[TASK on r²SCAN geometries] P-4m2 GaAlAs₂ with 3.4×10²⁰ Zn atoms/cm³ occupying 3.12% of the Al positions, ordered alloy, periodic array of neutral dopants, at the undoped r2SCAN lattice, no spin-orbit coupling (remark: not checked against measurements): band velocity relative to the undoped band's (corrected for the array's band folding, at the Fermi surface) = 0.96, spectral weight kept by the unfolded band (at the Fermi surface) = 88 %, share of the band on Zn (at the Fermi surface) = 2.5 %, share of the band on the replaced atom before doping (at the Fermi surface) = 0.2 %
[r²SCAN] bulk InAs (F-43m) in which 3.12% of the indium sites are occupied by calcium (impurity density 5.6×10²⁰ cm⁻³), periodic array of neutral dopants, at the undoped r2SCAN+rVV10 lattice, no spin-orbit coupling (remark: not checked against measurements): band velocity relative to the undoped band's (corrected for the array's band folding, at the Fermi surface) = 0.86, spectral weight kept by the unfolded band (at the Fermi surface) = 90 %, share of the band on Ca (at the Fermi surface) = 2.2 %, share of the band on the replaced atom before doping (at the Fermi surface) = 0.8 %
[LAK on r²SCAN geometries] Ia-3 In₂O₃ with 9.5×10²⁰ Bi atoms/cm³ occupying 3.12% of the In positions, periodic array of neutral dopants, site beside 6 O, at the undoped r2SCAN lattice, site symmetry -3, no spin-orbit coupling (remark: not checked against measurements; another form is close in energy, and other methods may prefer it): band velocity relative to the undoped band's (corrected for the array's band folding, conduction band, at the level that one electron per dopant would reach) = 0.95, spectral weight kept by the unfolded band (conduction band, at the level that one electron per dopant would reach) = 83 %, share of the band on Bi (conduction band, at the level that one electron per dopant would reach) = 2.1 %, share of the band on the replaced atom before doping (conduction band, at the level that one electron per dopant would reach) = 1.8 %
[LAK on r²SCAN+rVV10 geometries] 2H-MoTe2 (P63/mmc) with I on 1% of the Te sites (2.6×10²⁰ cm⁻³), bulk layered crystal, periodic array of neutral dopants, at the undoped r2SCAN+rVV10 lattice, no spin-orbit coupling (remark: not checked against measurements): band velocity relative to the undoped band's (corrected for the array's band folding, at the Fermi surface) = 1.01, spectral weight kept by the unfolded band (at the Fermi surface) = 96 %, share of the band on I (at the Fermi surface) = 0.3 %, share of the band on the replaced atom before doping (at the Fermi surface) = 0.2 %
[TASK on r²SCAN geometries] Al-doped MgZnO₂ (Pmc2₁), 12.5% Al_Mg, 2.6×10²¹ cm⁻³, ordered alloy, periodic array of neutral dopants, at the undoped r2SCAN lattice, no spin-orbit coupling (remark: not checked against measurements): band velocity relative to the undoped band's (corrected for the array's band folding, at the Fermi surface) = 1.01, spectral weight kept by the unfolded band (at the Fermi surface) = 98 %, share of the band on Al (at the Fermi surface) = 1.5 %, share of the band on the replaced atom before doping (at the Fermi surface) = 0.8 %
[LAK on r²SCAN geometries] InN:Te (P6₃mc) with [Te] = 8.9×10²⁰ cm⁻³ (2.78% of N sites), periodic array of neutral dopants, at the undoped r2SCAN lattice, no spin-orbit coupling (remark: not checked against measurements): band velocity relative to the undoped band's (corrected for the array's band folding, at the Fermi surface) = 1, spectral weight kept by the unfolded band (at the Fermi surface) = 94 %, share of the band on Te (at the Fermi surface) = 1.2 %, share of the band on the replaced atom before doping (at the Fermi surface) = 1.6 %
[LAK on r²SCAN geometries] Zn₂SnO₄ (P₄₁₂₂) doped with 1.5×10^21 cm^-3 Si on Sn sites (12.5% substitution), periodic array of neutral dopants, at the undoped r2SCAN lattice, no spin-orbit coupling (remark: not checked against measurements): band velocity relative to the undoped band's (corrected for the array's band folding, conduction band, at the level that one electron per dopant would reach) = 0.99, spectral weight kept by the unfolded band (conduction band, at the level that one electron per dopant would reach) = 97 %, share of the band on Si (conduction band, at the level that one electron per dopant would reach) = 0.7 %, share of the band on the replaced atom before doping (conduction band, at the level that one electron per dopant would reach) = 2.8 %
[LAK on r²SCAN geometries] heavily germanium-doped GaSb (F-43m, 1.1×10²¹ dopant atoms/cm³ on 6.25% of the gallium sites), periodic array of neutral dopants, at the undoped r2SCAN+rVV10 lattice, no spin-orbit coupling (remark: not checked against measurements; the mass is rough, as the band is strongly mixed): band velocity relative to the undoped band's (corrected for the array's band folding, at the Fermi surface) = 0.99
[r²SCAN] silicon (space group Fd-3m) substitutionally doped with manganese to 3.9×10²⁰ atoms/cm³ (0.781 atomic percent), periodic array of neutral dopants, at the undoped r2SCAN lattice, no spin-orbit coupling (remark: not checked against measurements): band velocity relative to the undoped band's (corrected for the array's band folding, conduction band, at the level that one electron per dopant would reach) = 0.98, spectral weight kept by the unfolded band (conduction band, at the level that one electron per dopant would reach) = 94 %, share of the band on Mn (conduction band, at the level that one electron per dopant would reach) = 5.9 %, share of the band on the replaced atom before doping (conduction band, at the level that one electron per dopant would reach) = 0.8 %
[TASK on r²SCAN geometries] Ia-3 phase of In₂O₃ in which selenium substitutes for 6.25% of the indium atoms (1.9×10²¹ dopants per cm³), periodic array of neutral dopants, site beside 6 O, at the undoped r2SCAN lattice, site symmetry 1, no spin-orbit coupling (remark: not checked against measurements; another form is close in energy, and other methods may prefer it): band velocity relative to the undoped band's (corrected for the array's band folding, at the Fermi surface) = 0.87, spectral weight kept by the unfolded band (at the Fermi surface) = 83 %, share of the band on Se (at the Fermi surface) = 4.2 %, share of the band on the replaced atom before doping (at the Fermi surface) = 3.3 %
[r²SCAN] Sb-substituted anatase TiO₂ (I41/amd) ([Sb] = 9.1×10²⁰ cm⁻³, 3.12% of Ti sites), periodic array of neutral dopants, at the undoped r2SCAN lattice, no spin-orbit coupling (remark: not checked against measurements): band velocity relative to the undoped band's (corrected for the array's band folding, at the Fermi surface) = 0.96, spectral weight kept by the unfolded band (at the Fermi surface) = 94 %, share of the band on Sb (at the Fermi surface) = 0.1 %, share of the band on the replaced atom before doping (at the Fermi surface) = 3.0 %
[TASK on r²SCAN+rVV10 geometries] HfS₂ (P-3m1) with Br replacing 2.08% of the S atoms, i.e. 6.2×10²⁰ Br atoms per cm³, bulk layered crystal, periodic array of neutral dopants, at the undoped r2SCAN+rVV10 lattice, no spin-orbit coupling (remark: not checked against measurements): band velocity relative to the undoped band's (corrected for the array's band folding, at the Fermi surface) = 0.96, spectral weight kept by the unfolded band (at the Fermi surface) = 86 %, share of the band on Br (at the Fermi surface) = 0.2 %, share of the band on the replaced atom before doping (at the Fermi surface) = 0.4 %
[LAK on r²SCAN geometries] Si-substituted anatase TiO₂ (I41/amd) ([Si] = 9.1×10²⁰ cm⁻³, 3.12% of Ti sites), periodic array of neutral dopants, at the undoped r2SCAN lattice, no spin-orbit coupling (remark: not checked against measurements): band velocity relative to the undoped band's (corrected for the array's band folding, conduction band, at the level that one electron per dopant would reach) = 0.96, spectral weight kept by the unfolded band (conduction band, at the level that one electron per dopant would reach) = 92 %, share of the band on Si (conduction band, at the level that one electron per dopant would reach) = 0.0 %, share of the band on the replaced atom before doping (conduction band, at the level that one electron per dopant would reach) = 3.0 %
[LAK on r²SCAN geometries] GaAs (F-43m) with Y on 1.56% of the Ga sites (3.4×10²⁰ cm⁻³), periodic array of neutral dopants, at the undoped r2SCAN lattice, no spin-orbit coupling (remark: not checked against measurements): band velocity relative to the undoped band's (corrected for the array's band folding, conduction band, at the level that one electron per dopant would reach) = 0.98, spectral weight kept by the unfolded band (conduction band, at the level that one electron per dopant would reach) = 94 %, share of the band on Y (conduction band, at the level that one electron per dopant would reach) = 1.3 %, share of the band on the replaced atom before doping (conduction band, at the level that one electron per dopant would reach) = 0.9 %
[TASK on r²SCAN geometries] P-4m2 InAlP₂ with 6.8×10²⁰ Si atoms/cm³ occupying 6.25% of the Al positions, ordered alloy, periodic array of neutral dopants, at the undoped r2SCAN lattice, no spin-orbit coupling (remark: not checked against measurements): band velocity relative to the undoped band's (corrected for the array's band folding, at the Fermi surface) = 0.89, spectral weight kept by the unfolded band (at the Fermi surface) = 89 %, share of the band on Si (at the Fermi surface) = 6.7 %, share of the band on the replaced atom before doping (at the Fermi surface) = 1.0 %
[TASK on r²SCAN geometries] P-4m2 InAlP₂ with 3.4×10²⁰ Si atoms/cm³ occupying 3.12% of the Al positions, ordered alloy, periodic array of neutral dopants, at the undoped r2SCAN lattice, no spin-orbit coupling (remark: not checked against measurements): band velocity relative to the undoped band's (corrected for the array's band folding, at the Fermi surface) = 0.93, spectral weight kept by the unfolded band (at the Fermi surface) = 87 %, share of the band on Si (at the Fermi surface) = 4.4 %, share of the band on the replaced atom before doping (at the Fermi surface) = 0.6 %